Crystal  Symmetry  Functional  Remark  ΔHf [eV/atom]
CoRh6Au  P4/mmm  BEEF-vdW  not the ground state; doubtful: it includes the strain energy of another functional's geometry  0.16